Computed values

- AgY2Ge2 (P4/mbm): PET-OMat-S (machine-learned potential) mean atomic volume 21.9 Å³ per atom